Simulation summary

Q: What does DFT-r2SCAN give for As2InPd7 in I4/mmm?
A: The bulk modulus B is 154 GPa.

Task: estimate the DFT-r2SCAN result for Fe2Ni2Pd3 in C2/m.
Answer: bulk modulus B 184 GPa

Q: What does DFT-r2SCAN give for Ag2CaMg4 in P4_2/mnm?
A: The bulk modulus B is 46 GPa.

Q: What does DFT-r2SCAN give for BaSn(PO4)2 in P-3?
A: The bulk modulus B is 54 GPa.

Q: What does DFT-r2SCAN give for MoTaV4 in F-43m?
A: The bulk modulus B is 222 GPa.

Q: What does DFT-r2SCAN give for Sr2HfTiO6 in Fm-3m?
A: The bulk modulus B is 182 GPa.

Q: What does DFT-r2SCAN give for Al2Cu2GaSr in Cmcm?
A: The bulk modulus B is 78 GPa.

Task: estimate the DFT-r2SCAN result for AgAlGe2O6 in C2/c.
Answer: bulk modulus B 57 GPa

Task: estimate the DFT-r2SCAN result for PdRhSbSc in F-43m.
Answer: bulk modulus B 147 GPa

Task: estimate the r²SCAN+rVV10 result for InLa5Te8 in I-4.
Answer: bulk modulus B 50 GPa

Task: estimate the DFT-r2SCAN result for Ga3La4Pd in Pmm2.
Answer: bulk modulus B 54 GPa

Q: What does DFT-r2SCAN give for In2MgRh3 in P-3m1?
A: The bulk modulus B is 160 GPa.

Q: What does r²SCAN+rVV10 give for In3LaTe4 in R-3m?
A: The bulk modulus B is 36 GPa.

Task: estimate the DFT-r2SCAN result for BaGaSc in P4/nmm.
Answer: bulk modulus B 35 GPa

Q: What does r²SCAN+rVV10 give for Ca2LaSe4Sr in P2/m?
A: The bulk modulus B is 57 GPa.

Q: What does DFT-r2SCAN give for Co3Ir in Pmmn?
A: The bulk modulus B is 243 GPa.

Task: estimate the r²SCAN+rVV10 result for AgCuIn2Te4 in I-42m.
Answer: bulk modulus B 49 GPa

Task: estimate the r²SCAN+rVV10 result for cubic CsPbCl3 in Pm-3m.
Answer: bulk modulus B 27 GPa
Experiment gives it a bulk modulus of 20.5 GPa (cubic perovskite, single crystal, 323 K, adiabatic, Hill average from single-crystal elastic constants, ultrasonic pulse).

Q: What does DFT-r2SCAN give for Au4ScSrZn2 in R-3m?
A: The bulk modulus B is 73 GPa.

Q: What does DFT-r2SCAN give for HfNbP in Pnma?
A: The bulk modulus B is 186 GPa.

Task: estimate the DFT-r2SCAN result for Ru3Sc3SiSn2 in P-62m.
Answer: bulk modulus B 134 GPa

Task: estimate the r²SCAN+U result for SrMgMn(PO4)2 in P-1.
Answer: bulk modulus B 81 GPa

Q: What does DFT-r2SCAN give for CuEuIn4 in Cmcm?
A: The bulk modulus B is 55 GPa.

Task: estimate the DFT-r2SCAN result for Cu2F8Zr in I222.
Answer: bulk modulus B 38 GPa